DFT results

| crystal | symmetry | system | theory | result |
|---|---|---|---|---|
| L10 NiFe | P4/mmm | +1.2% shear strain between [001] and [100] | EAM (force field) | lowest optical phonon at the zone centre (negative if imaginary) 199.0 cm⁻¹ |
| RbIrS$_2$ | R$\bar{3}$m | - | SOGGA | lowest optical phonon at the zone centre (negative if imaginary) 80.63 cm⁻¹; mean electronic relative permittivity 9.332; long-wavelength refractive index (mean over directions) 3.055 |